Calculated properties

r²SCAN predicts that BN (boron nitride) [P-6m2, hexagonal] (biaxially strained by -1.5% in the (0001) plane) has a CBM effective mass of 0.75 mₑ. GGA-PBEsol gives orthorhombic barium bromide a CBM effective mass of 0.65 mₑ. GLLB-SC predicts that vacancy-ordered double perovskite cesium tin(IV) chloride (biaxially strained by +0.5% in the (001) plane) has a CBM effective mass of 0.73 mₑ. r²SCAN predicts that BaCu2Se2 [I4/mmm] (-1.5% biaxial strain in the (001) plane, other dimensions held) has a CBM effective mass of 0.24 mₑ.